monoclinic Co₄Ti₃ZrGe₄ in Pm, no. 6
functional: DFT (r2SCAN)
volume per atom: 14.0 Å³/atom

CaPtPdIn in F-43m
functional: DFT-PBEsol
density of states within about 0.2 eV of the Fermi energy: 0.472 states/eV per atom
average Fermi velocity: 7.265 10⁵ m/s
shear modulus (VRH average): 20.72 GPa
Young's modulus E in the Hill approximation: 58.43 GPa
elastic tensor component C11: 115.2 GPa
elastic tensor component C12: 104.6 GPa

MnAl in P4/mmm, Bi substituting for Mn, 6.25% Bi
functional: DFT (r2SCAN)
density of states within about 0.4 eV of the Fermi energy: 0.509 states/eV per atom
spin polarisation in the vicinity of the Fermi level: -31.37 %
net spin magnetic moment per cell: 38.71 μB
maximum site-projected spin moment: 2.979 μB

rhombohedral Ga₄In₃P₇ in R3m, no. 160
functional: PET-OMAD-S+D3(BJ) (machine-learned potential)
shear modulus (VRH average): 35.79 GPa
Young's modulus E in the Hill approximation: 92.86 GPa
elastic tensor component C11: 129.5 GPa
elastic tensor component C12: 50.96 GPa
elastic tensor component C13: 44.17 GPa
elastic tensor component C33: 149.9 GPa

monoclinic PbFrSb in C2/m, no. 12, (110) face, 8.6 Å slab
functional: HISS
computed smallest valence-to-conduction band gap at the same k-point: 0.904 eV

monoclinic Ir₃CoNb₄ in Pm, no. 6
functional: PBEsol+DMFT
computed band-gap energy: 0.00 eV

monoclinic Cr₂Zr₂HfN₅ in C2/m, no. 12
functional: PET-OMat-S (machine-learned potential)
volume per atom: 10.9 Å³/atom

tetragonal ZnPdBaSb₂ in P4/nmm, no. 129
functional: DFT (r2SCAN)
density of states within about 0.2 eV of the Fermi energy: 0.299 states/eV per atom

tetragonal Ag₂BaBSe₄ in I4̄2m, no. 121, (100) face, 6.8 Å slab
functional: DFT-PBEsol
work function: 5.10 eV

orthorhombic Al₅Co₄Ir in Cmmm, no. 65
functional: DFT-PBEsol
lowest optical phonon frequency at Γ (imaginary shown as negative): 95.37 cm⁻¹

MgSiO3 post-perovskite in Cmcm, Pd substituting for Mg, 1 in 12
functional: r²SCAN+D3(BJ)
ΔE_sub: 7.17 eV

SrCu7O12 in Im-3, F substituting for O, 1 in 24
functional: hybrid DFT (HSE06)
remark: doubtful: the cells may differ in a second way, such as a distortion that only some of them made, so their differences needn't come from the stated change
density of states within about 0.4 eV of the Fermi energy: 0.108 states/eV per atom

CN in Pnnm, As substituting for C, 1 in 16
functional: vdW-DF-C09
remark: doubtful: it includes the strain energy of another functional's geometry
ΔE_sub: 7.52 eV

cubic Sn₄Pd₅Ag₃Zr₄ in P4̄3m, no. 215
functional: rVV10
computed band-gap energy: 0.00 eV

monoclinic Au₂RhSr₈ in C2/m, no. 12, (110) face, 7.6 Å slab
functional: DFT (r2SCAN)
surface energy per unit area: 0.48 J m-2

orthorhombic SnNi₂Sb in Pmmn, no. 59, Cd_Sb defect, site fraction 1/8
functional: hybrid DFT (HSE06)
density of states within about 0.4 eV of the Fermi energy: 0.364 states/eV per atom

monoclinic HfSbTe₄ in C2/m, no. 12
functional: r²SCAN+rVV10
density of states within about 0.2 eV of the Fermi energy: 0.420 states/eV per atom

rhombohedral CsIBr₂ in R3̄m, no. 166, (112̄0) face, 12.8 Å slab
functional: DFT-PBEsol
surface energy per unit area: 0.07 J m-2

Pt5Al3 in Pbam
functional: optB88-vdW
density of states within about 0.4 eV of the Fermi energy: 0.290 states/eV per atom

Mg2SeI2, neutral Se vacancy in a sheet, 35-atom cell, from the pure elements
functional: DFT-PBEsol
formation enthalpy: 4.07 eV

orthorhombic CoZr₄ in Ibam, no. 72, (010) face, 12.6 Å slab
functional: DFT (r2SCAN)
work function: 3.44 eV

Hf3VIr12 in P4/mmm, Pd substituting for Ir (site 2 of 5), 1 in 24
functional: DFT-PBEsol
ΔE_sub: 0.49 eV

hexagonal Al₅Mn in P6̄2m, no. 189, Oᵢ× defect, in the manganese-rich limit, using a cell of 36 atoms
functional: r²SCAN+rVV10
remark: doubtful: the cells may be in different spin or electronic states, so their differences needn't come from the stated change
formation enthalpy: -3.30 eV

tetragonal Al₄Mo in I4/m, no. 87
functional: DFT (LDA)
remark: doubtful: it includes the strain energy of another functional's geometry
formation energy: -0.22 eV/atom